Compound, System, Method, Remark, "Segregation energy at the most stable site, relative to the most stable site in bulk W (negative = bound) [eV]"
B at the Σ5 symmetric tilt GB in bcc W with boundary plane (210) and tilt axis [001], with 1.11 solute atoms per square nanometre, DFT (PBEsol), the same calculation in r2SCAN missed its lab check, -4.16